First-principles data

Q: What does r2SCAN give for a neutral Li interstitial in SnSiO3 (R-3) (30-atom cell)?
A: The maximum host-atom displacement is 0.162 Å.

Task: estimate the PBEsol result for the (110) surface of Zn2OS (I-42d, #122) (film 7.0 angstroms in thickness).
Answer: EA 4.26 eV

Task: estimate the SOGGA result for a (010) thin film of Sn2Ir2Ba (slab thickness of about 12 Å, indexed in the ordered cell, Sn atoms nearest the surface replaced with Pb).
Answer: work function φ 3.70 eV

Task: estimate the r2SCAN+D4 result for the (010) surface of Be2HgZnS4 (Cm) (9.2 Å film).
Answer: calculated smallest direct gap 2.525 eV